First-principles data

HSE06 gives oxygen-vacancy–sulfur complex near the amorphous SiO₂/amorphous InGaZnO₄ interface (model no. 2) (d_int = 2.3 Å (in a-InGaZnO₄, from interface #1)) (remark: one site in one model; a metastable level; the glass itself may hold the carrier; this method missed its lab check) a (+1/0) charge transition level above the VBM of amorphous InGaZnO₄ of 0.35 eV.